Computed values

DFT-PBEsol predicts that an ordered alloy formed by replacing 1 out of every 16 Ge atoms with As in Ge (Fd3̄m, no. 227) (neutral Ge15As cell of symmetry F-43m, in tension along [111], other stresses relaxed) has a true axial stress σt under 15% tensile strain of 11.5 GPa, a true axial stress σt under 17.5% tensile strain of 12.0 GPa, a true axial stress σt under 18.6% tensile strain of 12.0 GPa, a true axial stress σt under 20% tensile strain of 12.0 GPa and a true axial stress σt under 22.5% tensile strain of 10.6 GPa.
DFT-r2SCAN predicts that an ordered alloy with Zr on 1 of 8 Ti sites in TiN (Fm-3m) (neutral Ti7ZrN8 cell of symmetry Fm-3m, in tension along [100], other stresses relaxed) has a true axial stress σt under 1% tensile strain of 5.09 GPa, a true axial stress σt under 2.5% tensile strain of 11.7 GPa, a true axial stress σt under 5% tensile strain of 20.6 GPa, a true axial stress σt under 7.5% tensile strain of 26.9 GPa, a true axial stress σt under 10% tensile strain of 30.9 GPa and a true axial stress σt under 12.5% tensile strain of 32.5 GPa.